r²SCAN run on UTaC2 (space group No. 166) finished: density = 14.21 g/cm³, energy above competing phases = -78 meV/atom, cohesive energy = 7.76 eV/atom, states at Fermi level = 0.70 per eV per atom
r2SCAN+rVV10 run on Cs2CdTe2 (space group No. 72) finished: density = 4.69 g/cm³, energy above competing phases = -42 meV/atom, cohesive energy = 2.67 eV/atom
r²SCAN run on c-BN finished: density = 3.50 g/cm³, energy above competing phases = 72 meV/atom; vs observed: density 3.5 g/cm³ (cubic (zincblende), X-ray lattice constant)
r²SCAN run on Ni3PtZn4 (space group No. 47) finished: density = 10.71 g/cm³, energy above competing phases = 17 meV/atom, states at Fermi level = 0.26 per eV per atom
r²SCAN run on BaBi3O4SeI (space group No. 6) finished: density = 7.60 g/cm³, energy above competing phases = 34 meV/atom, cohesive energy = 3.89 eV/atom
HSE06 run on CdGe2Se2 (space group No. 164) finished: density = 5.49 g/cm³, energy above competing phases = 61 meV/atom
r2SCAN+U run on Ni3CoO4 (space group Pm-3m) finished: density = 6.68 g/cm³, energy above competing phases = 7 meV/atom
r²SCAN run on Na2BiSbSe4 (space group No. 8) finished: density = 5.38 g/cm³, energy above competing phases = 15 meV/atom, cohesive energy = 2.93 eV/atom
r2SCAN+rVV10 run on Ga8Ge2As8H9Cl8F (space group No. 156) finished: density = 3.55 g/cm³, energy above competing phases = 49 meV/atom, cohesive energy = 3.06 eV/atom
r2SCAN+rVV10 run on K2TeS2 (space group No. 36) finished: density = 3.13 g/cm³, energy above competing phases = -27 meV/atom, cohesive energy = 3.08 eV/atom
r²SCAN run on Al2B5 (space group C2/m) finished: density = 2.88 g/cm³, energy above competing phases = 30 meV/atom, cohesive energy = 5.48 eV/atom, states at Fermi level = 0.14 per eV per atom
r²SCAN run on Ni3GaH (space group No. 221) finished: density = 8.88 g/cm³, energy above competing phases = -32 meV/atom, cohesive energy = 4.12 eV/atom, states at Fermi level = 0.26 per eV per atom
r2SCAN+rVV10 run on Cs4ZnSb2 (space group No. 166) finished: density = 3.88 g/cm³, energy above competing phases = -40 meV/atom, cohesive energy = 2.07 eV/atom
r²SCAN run on orthorhombic ZnGeN2 (space group Pna21) finished: density = 6.05 g/cm³, energy above competing phases = -231 meV/atom, cohesive energy = 4.04 eV/atom
r²SCAN run on LiFe3AlSi3N8 (space group No. 81) finished: density = 4.02 g/cm³, energy above competing phases = 115 meV/atom, cohesive energy = 5.29 eV/atom, states at Fermi level = 0.49 per eV per atom
r2SCAN+rVV10 run on BeSc2S4 (space group No. 227) finished: density = 2.86 g/cm³, energy above competing phases = 72 meV/atom, cohesive energy = 5.38 eV/atom